Crystal & Space group & Functional & Result \\
\hline
VMo2B2 & P4/mbm & DFT (r2SCAN) & mean Bader charge on vanadium atoms 0.95 e; mean Bader charge on molybdenum atoms 0.55 e; mean Bader charge on boron atoms -1.02 e \\
C15H16AgN3O3S & P-1 & r2SCAN+rVV10 & mean Bader charge on silver atoms 0.57 e; mean Bader charge on carbon atoms 0.34 e; mean Bader charge on oxygen atoms -1.27 e; mean Bader charge on nitrogen atoms -1.33 e; mean Bader charge on hydrogen atoms 0.13 e; mean Bader charge on sulfur atoms 0.07 e \\
triclinic C$_{22}$H$_{18}$CuLu$_{2}$N$_{2}$O$_{18}$ & P-1 & r2SCAN+rVV10 & mean Bader charge on nitrogen atoms -1.33 e; mean Bader charge on hydrogen atoms 0.21 e; mean Bader charge on lutetium atoms 2.31 e; mean Bader charge on copper atoms 1.20 e; mean Bader charge on carbon atoms 0.72 e; mean Bader charge on oxygen atoms -1.27 e \\
hexagonal Hf$_{6}$CoAl$_{2}$ & P-62m & DFT (r2SCAN) & mean Bader charge on hafnium atoms 0.82 e; mean Bader charge on cobalt atoms -2.20 e; mean Bader charge on aluminum atoms -1.36 e \\